Crystal, Space group, Case, Theory, Remark, Result
indium gallium zinc oxide, R3m, "F(O) center, ordered approximation, O position with 1 Ga + 3 Zn in the first coordination shell, net defect charge +1", HSE06 (partly with r2SCAN force constants) + T-matrix, "not checked against measurements; the defect's scattering is probably a little low; a charged defect's resonance can depend on the cell's size; the real, disordered material conducts heat much less well", "lowest resonant phonon-scattering frequency (sharp or broad, from the scattering phase shifts) 2.5 THz"
amorphous In-Ga-Zn oxide (In:Ga:Zn = 3:1:2), -, "In atom (bonded to 5 O and 1 H; to 5 O without the defect; 1.96 Å from the defect) at an O vacancy holding one H (charge -1; as H on metal; the missing O was bonded to 1 In and 2 Zn; nearest metals Zn at 1.8 Å, In at 1.9 Å, Zn at 1.9 Å, In at 3.1 Å and Ga at 3.5 Å)", LAK on r2SCAN geometries, "such values missed their lab check, which had only other elements; a learned potential made the glass; it may ionize in a larger cell; metals trap two of the electrons, and in HSE06 such forms are almost never as stable as charge +1", quadrupole coupling C_Q of ¹¹⁵In 127 MHz
hafnium oxide, Pca21, "F(O)–Al(Hf) pair, charge -1, spin 1/2, on the O site with 3 Hf at a mean 2.10 Å, about C1 symmetry, nucleus: Al with 5 O at 1.89 to 2.00 Å and 1 F at 1.94 Å, part of the defect, 3.94 Å from the atom with the most spin", PBEsol on HSE06 geometries, this charge is never the stable one; the electron may be partly the host's own, quadrupole coupling eQVzz/h of ²⁷Al 4.24 MHz; net spin on the atom (in its Voronoi cell) 0.002 electrons
diffusion of the pair of substitutional Al and a vacancy on Ti sites along the (011) twin boundary in C54 TiSi2, -, with a the shortest axis and c the longest, RPBE, not checked against measurements, migration barrier (along [01-1]) 2.76 eV
bare (110)-oriented RuAl surface, -, "ordered monolayer of the alkyne C20H38 (R-C≡CH → RCC* + ½ H2, R = octadecyl), coverage 5.32 molecules nm⁻², 2 per surface cell", optB88-vdW on rev-vdW-DF2 geometries, not checked against measurements; r2SCAN+rVV10's magnetism here may be an artefact, "reaction energy per molecule (from the uncoated surface and the gas, negative if favourable) -4.00 eV"
the reaction Si(CH3)2(CHCH2)* → Si(CH3)(CHCH2)* + CH3* on Al/Cu-terminated η2-CuAl(001) (axes b < c < a), -, -, optB88-vdW//rev-vdW-DF2, the same calculation in rev-vdW-DF2 missed its lab check; the saddle has no imaginary mode on a rigid slab; the surface itself rearranges, activation barrier from the adsorbed reactant 1.14 eV
polar orthorhombic (Pca21) HfO2 with Be on 3.12% of the cation sites and compensating vacancies on 1.56% of the O sites, -, "(111) film at -2% biaxial strain, one quasi-random Hf31BeO63 cell, single domain, axis 1 the long one and 3 along the polarization as counted from fluorite", r²SCAN, not checked against measurements, piezoelectric constant e33 -1.73 C/m²; piezoelectric constant e31 -1.32 C/m²; piezoelectric constant e32 -1.43 C/m²; piezoelectric constant e15 -0.13 C/m²; piezoelectric constant e24 0.59 C/m²
boron nitride, F-43m, Rh(B) center, HSE, less sure for a partly filled d or f shell; the host's gap may be too narrow, transition level above valence band (-1/-2) 5.41 eV; transition level below conduction band (-1/-2) 0.38 eV
α-alumina, R-3c, "Zn(Al)–Ge(Al) pair, charge -1, spin 1/2, about C3 symmetry, nucleus: Zn with 6 O at 1.93 to 2.22 Å, part of the defect, 2.8 Å from the atom with the most spin", DD-PBE0 on HSE06 geometries, this charge is never the stable one; the isotropic part lacks core polarization, isotropic ⁶⁷Zn hyperfine coupling a -1.10 MHz; axial ⁶⁷Zn hyperfine coupling b (A∥ = a + 2b) 0.09 MHz
COOH* fragmentation step giving CO* + OH* on an Rh(100) slab, -, -, RPBE//rev-vdW-DF2, the saddle is mainly another motion than the bond's breaking, activation barrier from the adsorbed reactant 0.43 eV
near-interface N_O in an a-Al2O3/a-InGa3Zn2O8 stack, -, "a-InGa3Zn2O8 side, 6.3 Å from interface 1, local coordination 1 Ga + 2 In + 1 Zn", HSE, one site in one model; its depth differs with its charge, "net spin moment (charge state +2) 1 μB; length of the N atom's shortest bond, to O (charge state +2) 1.328 Å; intrinsic atomic orbital (IAO) charge of the N atom (charge state +2) -0.46 e; largest Hirshfeld spin of one atom, on N (charge state +2) 0.58 μB"
rutile SnO2, P42/mnm, "C on O's site, net spin 0 μB at charge +4 and 1 μB at charge +3, in a metastable form at charge +4 and +3", HISS, "it has rearranged away from the named sites; one charge is never the lowest (negative U); the same atoms are lower as another defect; an unsure charge correction; such barriers missed their lab check, and real ones can be far lower", classical capture barrier from the configuration-coordinate curves (hole capture at charge +3) 0.19 eV